We ran PBEsol+SOC on Ga2HgMnSr in P4/mmm and found that its magnetic moment is 0.17 μB per atom.

We ran HSE06 on Ta2VSnSe8 in P3m1 (-3% uniaxial strain along [11-20], other dimensions held) and found that its magnetic moment is 0.12 μB per atom.

When In5Pd4Fe in P4/mmm is calculated with PBEsol+SOC, the magnetic moment is 0.18 μB per atom.

We ran HSE06 on Al2CoSeO8 in Cmmm and found that its magnetic moment is 0.08 μB per atom.

We ran HSE12s on Au2Co7 in P-31m and found that its magnetic moment is 1.71 μB per atom.

When AlPu3 in P4mm (+3.6% biaxial strain in the (001) plane) is calculated with HSE06, the magnetic moment is 0.00 μB per atom.

When Co4TaSi5 in P4/mmm (on the lattice of TaCo4Al5) is calculated with HSE06, the magnetic moment is 0.39 μB per atom.

When Zn2Co3 in P4/mmm is calculated with r2SCAN (remark: doubtful), the magnetic moment is 0.94 μB per atom.

When Ti5Co6Ta in Cmmm is calculated with vdW-DF, the magnetic moment is 0.49 μB per atom.

When SnPu3 in P4mm (+1% biaxial strain in the (100) plane) is calculated with PBEsol, the magnetic moment is 0.00 μB per atom.

When V3As2 in P4/m is calculated with rSCAN (remark: doubtful), the magnetic moment is 0.53 μB per atom.

When Ni3MnHf2 in R-3m (spins parallel) is calculated with r2SCAN, the magnetic moment is 0.51 μB per atom.

We ran AM05 on AlNi6Cr in P4/mmm and found that its magnetic moment is 0.16 μB per atom.

We ran r2SCAN on GaMnIr2 in P4/mmm (spins up-up-down) and found that its magnetic moment is 0.35 μB per atom.

When Co5Ga in Cmmm (spins ferromagnetic) is calculated with WC, the magnetic moment is 1.12 μB per atom.

When Al3Co4Si in P4/mmm (at 2.5 GPa) is calculated with PBEsol, the magnetic moment is 0.13 μB per atom.

When CrPd2O6 in C2/m (spins alternating (110) planes) is calculated with r2SCAN+rVV10, the magnetic moment is 0.00 μB per atom.

When C14H10Br4FeS9 in P-1 (at 4 GPa) is calculated with vdW-DF-cx, the magnetic moment is 0.13 μB per atom.

When PdVTe4 in Cm is calculated with r2SCAN+rVV10, the magnetic moment is 0.18 μB per atom.

We ran TM on CrFI2 in Immm and found that its magnetic moment is 0.75 μB per atom.

When CuNpSbO in P4/nmm is calculated with HSE06, the magnetic moment is 0.81 μB per atom.

We ran SCAN+rVV10 on cubic VCaO3 and found that its magnetic moment is 0.19 μB per atom.

When Au7CoSi2 in I4/mmm is calculated with r2SCAN, the magnetic moment is 0.21 μB per atom.

We ran mBEEF on MnNbTa in Imma (spins ferromagnetic) and found that its magnetic moment is 0.36 μB per atom.

When Mn2PdFeN in P4/mmm is calculated with MS-PBEl, the magnetic moment is 2.08 μB per atom.

When C4H12Br4FeP in F-43m (at 2 GPa) is calculated with r2SCAN, the magnetic moment is 0.23 μB per atom.

We ran HSE06 on MnCuRbTe2 in I-4m2 (+1.2% uniaxial strain along [001]) and found that its magnetic moment is 1.00 μB per atom.

We ran PBEsol on AlCu2Ti in P4/mmm and found that its magnetic moment is 0.17 μB per atom.

When Ir4FeSr2Ge3 in P-4m2 is calculated with LDA+SOC, the magnetic moment is 0.28 μB per atom.

We ran HSE03 on MnAcTeO6 in P-31c and found that its magnetic moment is 0.44 μB per atom.

We ran r2SCAN on CoTi in Pm-3m (-3.6% uniaxial strain along [111]) (remark: doubtful) and found that its magnetic moment is 0.45 μB per atom.

We ran LDA on CuCo3W2 in R-3m and found that its magnetic moment is 0.30 μB per atom.